DFT results

| Formula | System | Theory | Average distance between the defect P atom and 4 neighboring Ga atoms [Å] |
|---|---|---|---|
| hexagonal gallium nitride | vacancy–phosphorus defect pair (V(N)–P(N)), charge state -1, Cs symmetry | PBEsol at r2SCAN's lattice | 2.248 |